When the manganese antimonide(11-20) surface (P63/mmc) (8.0 Å film) is calculated with PBE, the workfunction is 4.2 eV.
When neutral V_S in WMoSTe3 (P3m1) (24-atom cell, from the pure elements) is calculated with PET-OMat-S (machine-learned potential) (remark: doubtful: it includes the strain energy of another functional's geometry), the energy of formation is 3.2 eV.
We ran r2SCAN on the B1 scandium phosphide(001) surface (8.0 Å film) (remark: doubtful) and found that its workfunction is 4.1 eV.
We ran HSE06@PBE on an atomically thin sheet of lead bromide (P3m1) (2 layers) and found that its E_vac − E_CBM is 4.0 eV.